{"compound": "interstitial O in amorphous InGaZnO4 (cooled at 3 K/ps)", "system": "at a site where it rests at charge 0 as a peroxide ion, with O bonded to Zn at 1.97 Å, Ga at 2.11 Å, In at 2.29 Å, and O bonded to Zn at 2.08 Å, Zn at 2.14 Å, Fermi level at the conduction band minimum, against ½O2", "method": "DD-PBE0", "remark": "a learned potential made the glass; not checked against measurements, and a related check on crystals missed; one site in one model; includes a lasting rearrangement of the glass", "formation energy (charge 0) [eV]": 1.14}
{"compound": "180° (100) wall between ferroelectric domains of Pca21 orthorhombic Hf₀.₅Zr₀.₅O₂", "system": "with the tetragonal pattern kept and the polar layers shifted by half a cell, cations ordered in planes that alternate along c, at -3% biaxial strain across the polar axis", "method": "HSE06 on r²SCAN+rVV10 geometries", "remark": "not checked against measurements", "wall energy [mJ/m²]": 492.3, "barrier for the whole wall to move one step (with oxygen staying in its cation tetrahedron) [mJ/m²]": 3.6}
{"compound": "SiH2(NEt2)2 adsorbed on α-quartz SiO2(0001) with 9.7 geminal silanols per nm²", "system": "molecularly adsorbed at 0.70 per nm²", "method": "HSE06-D3//r²SCAN+rVV10", "remark": "the same calculation in r2SCAN+rVV10 missed its lab check", "adsorption energy (negative if bound) [eV]": -0.80}
{"compound": "substitutional Ge on the W site in freestanding 2H-WS₂ monolayer", "method": "r²SCAN+rVV10 + SOC", "remark": "such values missed their lab check", "transition level above valence band (+1/0) [eV]": -0.13, "transition level below conduction band (+1/0) [eV]": 1.84, "transition level relative to the vacuum level (+1/0) [eV]": -5.85, "transition level above valence band (0/-1) [eV]": 0.80, "transition level below conduction band (0/-1) [eV]": 0.91, "transition level relative to the vacuum level (0/-1) [eV]": -4.92}